Cu6Zn3Sn3Se4S8 (Cm), (010) surface, ending in Zn3Sn3Se4S2 over Cu6S6, from the bulk band edges | HSE06 hybrid DFT | electron affinity (EA): 4.75 eV